Calculated properties

Within DFT (PBE), a Ge3Si(11-20) slab [P3m1, no. 156] (7.9 Å thick hydrogen-passivated film) is found to have an electron affinity of 3.30 eV.
The (10-10) surface plane of low quartz (silicon dioxide) (15.9 Å thick film) was studied in r2SCAN meta-GGA, where its electron affinity equals 4.30 eV. Experiment gives SiO2 (phase not stated) an electron affinity of 0.9 eV.
Within LAK, a (001) film of scandium mononitride (approximately 11 Å thick, with Al on the outermost Sc sites) is found to have an electron affinity of 4.67 eV.
Within DFT (PBEsol), an A-gadolinium(III) oxide(0001) slab (5.8 Å thick film) is found to have an electron affinity of 2.92 eV. Experiment gives Gd2O3 (Ia-3) an electron affinity of 2.5 eV.
A sheet of silver tetrachloroaluminate [C2/m, no. 12] (layer count 2) was studied in rev-vdW-DF2, where its electron affinity equals 3.68 eV.
Within DFT-LDA, a GaAlO3(10-11) slab [R-3, no. 148] (4.1 Å thick film) is found to have an electron affinity of 4.09 eV.
In substituting for Ge in a sheet of SnGeSe4 (16.7% In) was studied in HSEsol (remark: doubtful: the k-mesh, or the interpolation on it, may be too coarse), where its electron affinity equals 6.27 eV.
Within r2SCAN meta-GGA, a sheet of antimony tritelluride [R-3m, no. 166] (layer count 2) is found to have an electron affinity of 4.19 eV.
Within WC, a PbMgSe2(11-20) slab [R-3m, no. 166] (8.1 Å thick film) is found to have an electron affinity of 3.45 eV.
a β-beryllia(001) slab (6.7 Å thick film) was studied in PBE+D3, where its electron affinity equals 1.60 eV. As measured, BeO (P63mc) has an electron affinity of 1.5 eV.
Within DFT (PBEsol), a TaWN2(11-20) slab [P3m1, no. 156] (6.1 Å thick film) is found to have an electron affinity of 3.91 eV.
Within DFT (PBEsol), an indium monoiodide(001) slab [Cmcm, no. 63] (14.1 Å thick film) is found to have an electron affinity of 3.65 eV.
Within HSE06@PBE, a hafnium zirconate(001) slab [P21, no. 4] (10.5 Å thick film) is found to have an electron affinity of 1.30 eV.
Within HSE06 hybrid DFT, P(S) (3-fold site) in a sheet of bismuth trisulfide (doped with 8.33% phosphorus) (remark: doubtful) is found to have an electron affinity of 6.31 eV.
A sheet of orthorhombic thallous fluoride [Pbcm, no. 57] (1-layer slab) was studied in rev-vdW-DF2, where its electron affinity equals 2.32 eV.
A sheet of ZrSSe [R3m] (2 layers) was studied in DFT-LDA (remark: doubtful), where its electron affinity equals 6.10 eV.
Within rSCAN, a zinc-blende gallium(III) phosphide(110) slab [F-43m, no. 216] (9.6 Å thick film) is found to have an electron affinity of 4.37 eV. Experimentally, it has an electron affinity of 3.45 eV (single crystal, (110) face, cleaved surface, approximate preliminary value, photoemission).
A sheet of WMoS2Te2 was studied in DFT (PBE) (remark: doubtful), where its electron affinity equals 4.66 eV.
a rutile germanium oxide(101) slab [P42/mnm, no. 136] (7.3 Å thick film) was studied in DFT (PBEsol), where its electron affinity equals 5.59 eV.
Within DFT-LDA, the (100) surface of K2CdSiSe4 [I-4] (7.5 Å film) is found to have an electron affinity of 3.87 eV.
A sheet of CdI2-type nickel(IV) oxide (layer count 2) was studied in HSE03, where its electron affinity equals 7.01 eV.
Within optB86b-vdW, a sheet of zinc tungsten oxide [C2/c, no. 15] (1-layer slab) is found to have an electron affinity of 4.28 eV.
A sheet of beta-magnesium dichloride [P-3m1, no. 164] (layer count 4) was studied in DFT-LDA, where its electron affinity equals 3.37 eV.
The (001) surface of YTaO4 [P21] (16.1 Å film) was studied in DFT (PBE), where its electron affinity equals 1.11 eV.